First-principles data

Task: estimate the rev-vdW-DF2 result for Cu2 Te4 W1 (No. 114).
Answer: ρ_calc 6.44 g/cm³ and energy above the convex hull of competing phases 96 meV per atom

Q: What does r2SCAN give for Os1 Ta2 (No. 139)?
A: The ρ_calc is 18.41 g/cm³, the energy above the convex hull of competing phases is 32 meV per atom, the cohesive energy (E_coh) is 8.36 eV atom⁻¹ and the DOS at EF is 0.58 per eV per atom.

Q: What does r2SCAN+rVV10 give for Be3 Ca2 F12 O4 S1 Sr2 (No. 1)?
A: The ρ_calc is 3.52 g/cm³, the energy above the convex hull of competing phases is 8 meV per atom and the cohesive energy (E_coh) is 5.45 eV atom⁻¹.

Q: What does r2SCAN give for Ag1 O3 W1 (No. 221)?
A: The ρ_calc is 9.54 g/cm³, the energy above the convex hull of competing phases is 242 meV per atom, the cohesive energy (E_coh) is 5.48 eV atom⁻¹ and the DOS at EF is 0.22 per eV per atom.